Computed values

Within RPBE on r2SCAN geometries, silver substituting for aluminum in cubic AlOs (Pm-3m) (rich limits set by the pure elements or spontaneous vacancies, ignoring other compounds) (remark: not checked against measurements) is found to have a defect formation energy of dissolved Ag, Os-rich chemical potentials, bulk Ag reference of 2.74 eV and a defect formation energy of dissolved Ag, Al-rich chemical potentials, bulk Ag reference of 3.47 eV.

The bound vacancy–fluorine pair in cubic gold (Fm-3m) (F next to 12 Au, including the vacancy's formation, F taken from HF with release of H2) was studied in r2SCAN (remark: not checked against measurements), where its energy of solution ΔE_sol (ZPE not included) equals 1.70 eV.

Within PBEsol on r2SCAN geometries, iridium interstitial in hydrogenated SiCN glass, 21 at.% hydrogen (charge +2, Fermi level at mid-gap, mean over cells' lowest sites) (remark: not checked against measurements; the glass is a bond-switching model; the guest binds to a flaw of the glass in some cells; the glass settled further in some cells; an electronic state is unsure) is found to have a solution energy relative to bulk Ir of 1.63 eV and a solution energy referenced to the isolated Ir atom of -6.75 eV.

Within PBE0-D3(BJ) on r2SCAN+rVV10 geometries, one He atom in a-GeSe (at one cell's lowest site, centred 2.89 Å from the nearest atom of the undisturbed glass, closest contact He to Se 2.93 Å) (remark: not checked against measurements; a learned potential made the glass) is found to have a solution energy E_sol (gas-phase reference, negative = bound) of 0.05 eV.

Within PBEsol on r2SCAN geometries, tantalum substituting for silicon in hexagonal titanium carbosilicide (P6₃/mmc) (remark: not checked against measurements) is found to have a heat of solution of tantalum (references: bulk Ta and bulk Si) of 2.10 eV.

Lithium substituting for molybdenum in hexagonal molybdenum monocarbide (P-6m2) (rich limits set by the pure elements or spontaneous vacancies, ignoring other compounds) was studied in optB86b-vdW on r2SCAN geometries (remark: not checked against measurements), where its defect formation energy of dissolved Li, Mo-rich chemical potentials, bulk Li reference equals 3.78 eV and its defect formation energy of dissolved Li, C-rich chemical potentials, bulk Li reference equals 3.33 eV.

Within RPBE on rescaled r2SCAN geometries, Cl bound to the N vacancy in hexagonal AlTi₂N (P6₃/mmc) (Cl next to 6 Ti, including the vacancy's formation, Cl taken from HCl with release of H2, removed N referred to the pure element) (remark: not checked against measurements) is found to have an energy of solution ΔE_sol (ZPE not included) of 5.22 eV and an impurity solution energy after r2SCAN zero-point correction of 5.25 eV.

Within PBEsol on rescaled r2SCAN geometries, P bound to the N vacancy in cubic hafnium(III) nitride (Fm-3m) (P next to 6 Hf, including the vacancy's formation, P taken from PH3 with release of H2, removed N referred to the pure element) (remark: not checked against measurements) is found to have an energy of solution ΔE_sol (ZPE not included) of 3.71 eV and an impurity solution energy after r2SCAN zero-point correction of 3.56 eV.